* CaNi$_{3}$O$_{4}$(111) slab (Pm$\bar{3}$n), top layer a half layer of Ca, then Ni$_{3}$O$_{4}$: r²SCAN+U surface energy σ 1.7 J/m2
* C8H40N4O16P4 (P21/c), (010) surface, ending in H over H, CH (out of CH3), O (out of PO), H (out of H2N), O, HN (out of H2N), P (out of PO), 2 H (out of CH3), CHO and O, from the bulk band edges: r²SCAN+rVV10 E$_{vac}$ − E$_{VBM}$ 6.5 eV
* Ag2HgGeS4 (Pc), N on S's site, site 2a at 0.61 0.12 0.99, in the growth that favours it most: r²SCAN with HSE06 band edges (remark: further charges may be stable) midgap formation energy 3.14 eV
* Dy$_{2}$RuB$_{6}$(041) slab (Pbam), top layer B, then 2 B: DFT-r2SCAN average surface stress (f$_{xx}$ + f$_{yy}$)/2 (positive in tension) 2.7 N/m